Mg-substituted perovskite SrHfO3 (1 Mg on Sr sites per 8 formula units), stress-free, space group Pm, pseudocubic axes a ≤ b ≤ c; LDA (remark: not checked against measurements; includes local shifts around the defects); mean polar displacement of Hf along a: 0.026 Å; mean polar displacement of Hf along b: 0.000 Å; mean polar displacement of Hf along c: 0.053 Å; ionic polarization from formal charges: 14.3 μC/cm²
SrHfO3 perovskite (1 Sc replacing Hf, 1 H interstitial, 8-f.u. cell), lowest-energy config. found, stress = 0, SG P1, pseudocubic a ≤ b ≤ c; r2SCAN+rVV10 (remark: not checked against measurements; includes local shifts around the defects); mean polar displacement of Hf along a: 0.006 Å; mean polar displacement of Hf along b: 0.003 Å; mean polar displacement of Hf along c: 0.017 Å; ionic polarization from formal charges: 1.8 μC/cm²